First-principles data

crystal, symmetry, theory, result, expt.
Co3Cr3Sb2O16, P1, r²SCAN+U shifted to the HSE06 gap, refractive index at 589 nm (at 19° from c) 2.43; refractive index at 589 nm (at 53° from a) 2.71; refractive index at 589 nm (at 25° from b) 3.11, -
Lu3NbO7, #2, r²SCAN shifted to the HSE06 gap, refractive index at 589 nm (at 25° from c) 2.09; refractive index at 589 nm (at 37° from a) 2.11; refractive index at 589 nm (at 25° from b) 2.16, -
CeTe2Br2, #12, r²SCAN+rVV10 shifted to the HSE06 gap, refractive index at 589 nm (at 56° from c) 1.05; refractive index at 589 nm (along b) 2.49; refractive index at 589 nm (at 31° from a) 3.35, -
Tl3Pm2AcTe6, #12, r²SCAN+rVV10 shifted to the HSE06 gap, refractive index at 589 nm (along b) 3.40; refractive index at 589 nm (at 11° from a) 3.40; refractive index at 589 nm (at 29° from c) 3.42, -
SrPt4P6, C2/c, r²SCAN shifted to the HSE06 gap, refractive index at 589 nm (at 39° from a) 4.54; refractive index at 589 nm (along b) 4.67; refractive index at 589 nm (at 40° from c) 4.79, -
NaAg2CuCl6, #1, r²SCAN shifted to the HSE06 gap, refractive index at 589 nm (at 28° from c) 1.03; refractive index at 589 nm (at 24° from a) 1.35; refractive index at 589 nm (at 32° from b) 1.87, -
Rb2Bi2NpS6, #12, r²SCAN+rVV10 shifted to the HSE06 gap, refractive index at 589 nm (perpendicular to the ab plane) 2.35; refractive index at 589 nm (at 8° from b) 2.70; refractive index at 589 nm (at 8° from a) 2.70, -
GdDyH2Br4, P-6m2, r²SCAN+rVV10 shifted to the HSE06 gap, refractive index at 589 nm (across c) 2.10; refractive index at 589 nm (along c) 2.03, -
Tb(SO4)(OH), #14, r²SCAN shifted to the HSE06 gap, refractive index at 589 nm (along b) 1.71; refractive index at 589 nm (nearly perpendicular to the bc plane) 1.72; refractive index at 589 nm (at 9° from c) 1.72, -
KPb2YBr8, #10, r²SCAN shifted to the HSE06 gap+SOC, refractive index at 589 nm (at 38° from c) 2.07; refractive index at 589 nm (at 39° from a) 2.12; refractive index at 589 nm (along b) 2.13, -
Li3Er2ScSe6, #12, r²SCAN shifted to the HSE06 gap, refractive index at 589 nm (perpendicular to the ab plane) 2.57; refractive index at 589 nm (along b) 2.76; refractive index at 589 nm (along a) 2.76, -
Ba2Mo2F11, #145, r²SCAN+U shifted to the HSE06 gap, refractive index at 589 nm (across c) 1.61; refractive index at 589 nm (along c) 1.60, -
phosphoryl nitride (PON), #145, r²SCAN shifted to the HSE06 gap, refractive index at 589 nm (across c) 1.80; refractive index at 589 nm (along c) 1.82, -
TlGa(SeO4)2, C2/m, r²SCAN shifted to the HSE06 gap, refractive index at 589 nm (nearly perpendicular to the bc plane) 1.82; refractive index at 589 nm (along b) 1.82; refractive index at 589 nm (at 4° from c) 1.87, -
LiGdPo2, #166, r²SCAN+rVV10 shifted to the HSE06 gap, refractive index at 589 nm (across c) 3.94; refractive index at 589 nm (along c) 3.49, -
Th2H2Se3, #71, r²SCAN shifted to the HSE06 gap, refractive index at 589 nm (along a) 3.05; refractive index at 589 nm (along b) 3.14; refractive index at 589 nm (along c) 3.21, -
AcPdRuO6, P-31c, r²SCAN shifted to the HSE06 gap, refractive index at 589 nm (across c) 2.76; refractive index at 589 nm (along c) 2.60, -
K2CuP3S9, #14, r²SCAN+rVV10 shifted to the HSE06 gap, refractive index at 589 nm (nearly perpendicular to the ab plane) 2.25; refractive index at 589 nm (along b) 2.26; refractive index at 589 nm (at 10° from a) 2.33, -
BaBiSe3, #19, r²SCAN+rVV10 shifted to the HSE06 gap, refractive index at 589 nm (along a) 3.78; refractive index at 589 nm (along b) 3.29; refractive index at 589 nm (along c) 4.26, -
Cs3I2Cl, P-3m1, r²SCAN+rVV10 shifted to the HSE06 gap, refractive index at 589 nm (across c) 1.70; refractive index at 589 nm (along c) 1.71, -
Sb8Se3S9, P-1, r²SCAN+rVV10 shifted to the HSE06 gap, refractive index at 589 nm (perpendicular to the ab plane) 3.72; refractive index at 589 nm (along b) 4.43; refractive index at 589 nm (along a) 4.88, -
W2MoSe6, #187, r²SCAN+rVV10 shifted to the HSE06 gap, refractive index at 589 nm (across c) 4.62; refractive index at 589 nm (along c) 3.20, -
ytterbium trifluoride (YbF3), #62, r²SCAN shifted to the HSE06 gap, refractive index at 589 nm (along a) 1.55; refractive index at 589 nm (along b) 1.52; refractive index at 589 nm (along c) 1.51, refractive index = 1.48 (at 2200 nm)
CaYb(CN2)Cl2, Cm, r²SCAN shifted to the HSE06 gap, refractive index at 589 nm (at 26° from c) 1.85; refractive index at 589 nm (along b) 1.87; refractive index at 589 nm (at 18° from a) 2.11, -
C5H4CuNS, #15, r²SCAN+rVV10 shifted to the HSE06 gap, refractive index at 589 nm (at 25° from c) 2.05; refractive index at 589 nm (at 14° from a) 2.30; refractive index at 589 nm (along b) 2.35, -
Tl3TaSe2S2, Fmm2, r²SCAN shifted to the HSE06 gap+SOC, refractive index at 589 nm (along a) 3.09; refractive index at 589 nm (along b) 3.08; refractive index at 589 nm (along c) 3.11, -
Ti2O(AsO4)2·H2O, #5, r²SCAN shifted to the HSE06 gap, refractive index at 589 nm (at 14° from c) 1.94; refractive index at 589 nm (along b) 1.96; refractive index at 589 nm (at 42° from a) 1.99, -
Rb2CaBrCl3, #71, r²SCAN+rVV10 shifted to the HSE06 gap, refractive index at 589 nm (along a) 1.61; refractive index at 589 nm (along b) 1.62; refractive index at 589 nm (along c) 1.61, -
RbPb2CeBr8, #10, r²SCAN+U shifted to the HSE06 gap, refractive index at 589 nm (at 38° from c) 1.83; refractive index at 589 nm (at 39° from a) 1.88; refractive index at 589 nm (along b) 1.89, -
C6H16N6O6, #14, r²SCAN+rVV10 shifted to the HSE06 gap, refractive index at 589 nm (at 19° from a) 1.47; refractive index at 589 nm (along b) 1.82; refractive index at 589 nm (at 27° from c) 1.84, -
K2UTiS6, #8, r²SCAN shifted to the HSE06 gap, refractive index at 589 nm (at 18° from c) 2.02; refractive index at 589 nm (along b) 2.61; refractive index at 589 nm (at 27° from a) 2.70, -
BiMg2CrO6, #63, r²SCAN+U shifted to the HSE06 gap, refractive index at 589 nm (along a) 2.11; refractive index at 589 nm (along b) 1.99; refractive index at 589 nm (along c) 2.17, -